Computed values

[HSEsol] Ca2SnSe4 (space group Cmmm): strong-absorption onset (α = 10 μm⁻¹) = 2.608 eV, spectral reflectance at 589 nm = 21.24 %, refractive index at a wavelength of 589 nm = 2.694, extinction coefficient at 589 nm = 0.193, refractive index at a wavelength of 193 nm = 2.393, extinction coefficient at 193 nm = 2.041
[PBEsol] Pb4MgSeTe4 (space group I4/mmm), constrained to the Pb4CdSeTe4 lattice: strong-absorption onset (α = 10 μm⁻¹) = 1.233 eV, spectral reflectance at 589 nm = 63.41 %, refractive index at a wavelength of 589 nm = 5.308, extinction coefficient at 589 nm = 4.271, refractive index at a wavelength of 193 nm = 1.448, extinction coefficient at 193 nm = 1.781
[r2SCAN0] Li6PO5Cl (space group F-43m): strong-absorption onset (α = 10 μm⁻¹) = 9.287 eV, spectral reflectance at 589 nm = 4.763 %, refractive index at a wavelength of 589 nm = 1.558, extinction coefficient at 589 nm = 0.000, refractive index at a wavelength of 193 nm = 1.679, extinction coefficient at 193 nm = 0.000
[PBEsol] ordered Mg0.5Zn0.5S0.25Se0.5Te0.25 (space group Amm2): strong-absorption onset (α = 10 μm⁻¹) = 2.922 eV, spectral reflectance at 589 nm = 22.61 %, refractive index at a wavelength of 589 nm = 2.810, extinction coefficient at 589 nm = 0.082, refractive index at a wavelength of 193 nm = 2.231, extinction coefficient at 193 nm = 1.966